Computed values

Formula  System  Functional  Remark  Result
single Zr_Si substitutional defect in the first atomic layer of tetragonal MoSi2(110) with mixed Mo/Si termination  -  rev-vdW-DF2  this method missed its lab check on pure metals  Zr_Si defect formation energy with chemical potentials from solid Zr and solid Si -0.12 eV; energy of the impurity at this site relative to the same kind of site 4.5 Å deep (negative means more stable here) -1.92 eV
Ta-site Be in amorphous Ta40W35Si25  mean across local environments, one per site  RPBE on r²SCAN geometries  not checked against measurements; a learned potential made the glass; only 2 sites gave a value  site-substitution energy against elemental bulk Be and Ta 0.94 eV
Cu-site Zn in amorphous Cu50Ta50  mean across local environments, one per site  PBEsol on r²SCAN geometries  not checked against measurements; a learned potential made the glass; only 2 sites gave a value  site-substitution energy against elemental bulk Zn and Cu -0.06 eV
one nickel atom incorporated on the titanium sublattice of TiSi at 3.1 Å below the Si/Ti-terminated (210) face  lattice constants b < c < a  BEEF-vdW on rescaled rev-vdW-DF2 geometries  the same calculation in rev-vdW-DF2 missed its lab check on pure metals  E_sub (Ni replacing Ti, vs. solid Ti and FM solid Ni) 2.06 eV; energy of the impurity at this site relative to the same kind of site 5.1 Å deep (negative means more stable here) -0.03 eV
Cu(100) with one Cu atom 5.4 Å below the surface replaced by Nb  -  r²SCAN+rVV10 on rescaled rev-vdW-DF2 geometries  the same calculation in rev-vdW-DF2 missed its lab check on pure metals  Nb_Cu defect formation energy with chemical potentials from solid Nb and solid Cu 1.24 eV
ferromagnetic Ni(100) slab with one Pd-for-Ni substitution 5.2 Å below the surface  -  BEEF-vdW on rescaled rev-vdW-DF2 geometries  the same calculation in rev-vdW-DF2 missed its lab check on pure metals  E_f(Pd_Ni) vs. solid Pd and FM bulk Ni 0.27 eV
Ag_Ti in C49-TiSi2(021) (Si termination, site depth 1.3 Å)  axes a < c < b, Ag relaxes off the site  RPBE on rescaled rev-vdW-DF2 geometries  the same calculation in rev-vdW-DF2 missed its lab check on pure metals; the real surface would probably be partly covered by its own adatoms  Ag_Ti defect formation energy with chemical potentials from solid Ag and solid Ti 2.37 eV; energy of the impurity at this site relative to the same kind of site 4.5 Å deep (negative means more stable here) -1.70 eV
single Ag_Si defect in the first atomic layer of Ti5Si3(0001) (Si/Ti termination)  off-site relaxation of Ag  rev-vdW-DF2  this method missed its lab check on pure metals  Ag_Si defect formation energy with chemical potentials from solid Ag and solid Si 1.74 eV; energy of the impurity at this site relative to the same kind of site 5.1 Å deep (negative means more stable here) -1.05 eV
Rh_Al defect in the topmost plane of the Al-terminated (100) surface of RuAl  -  RPBE on rescaled rev-vdW-DF2 geometries  the same calculation in rev-vdW-DF2 missed its lab check on pure metals  Rh_Al defect formation energy with chemical potentials from solid Rh and solid Al 1.70 eV; energy of the impurity at this site relative to the same kind of site 5.8 Å deep (negative means more stable here) -0.44 eV
one rhodium atom incorporated in delta-phase Ni2Si at the nickel lattice site 3.8 Å below the (100) surface terminated by nickel  unit cell with b < a < c  RPBE on rescaled rev-vdW-DF2 geometries  the same calculation in rev-vdW-DF2 missed its lab check on pure metals; the clean slab may be magnetic  E_f(Rh_Ni) vs. solid Rh and FM bulk Ni -0.25 eV
Ta-site Pd in amorphous Ta4N  mean across local environments, one per site  PBEsol on r²SCAN geometries  not checked against measurements; a learned potential made the glass  site-substitution energy against elemental bulk Pd and Ta 0.36 eV
Ta-site In in amorphous Ta75Si25  mean across local environments, one per site  PBEsol on r²SCAN geometries  not checked against measurements; a learned potential made the glass  site-substitution energy against elemental bulk In and Ta 1.23 eV
Zr-doped stepped Rh(211) (one dopant atom on the Rh site 0.7 Å below the surface)  -  BEEF-vdW on rescaled rev-vdW-DF2 geometries  the same calculation in rev-vdW-DF2 missed its lab check on pure metals  Zr_Rh defect formation energy with chemical potentials from solid Zr and solid Rh -2.62 eV; energy of the impurity at this site relative to the same kind of site 4.5 Å deep (negative means more stable here) -0.59 eV